Simulation summary

Formula; Space group; System; Method; Remark; ⁹¹Zr quadrupole coupling constant C_Q [MHz]
monoclinic ZrO2; P21/c; C on O's site next to Sc on Zr's site, charge +1, spin 1, on the O site with 3 Zr at a mean 2.09 Å, about C1 symmetry, nucleus: Zr with 6 O at 2.04 to 2.33 Å and 1 C at 2.46 Å, 2.46 Å from the atom with the most spin; PBEsol on HSE06 geometries; the sign means little, as η is near 1; -37.0